crystal  method  result
α-BaCu$_{2}$S$_{2}$ (001)/tetragonal BaTiO$_{3}$ (210) interface  r²SCAN+rVV10  work of separation 1.55 J/m²; shortest distance across 1.95 Å; interface dipole 2.41 eV
Ta (110)/baddeleyite-structured ZrO$_{2}$ ($\bar{1}$11) interface  r²SCAN+rVV10 with HSE06 band edges  electron barrier 1.30 eV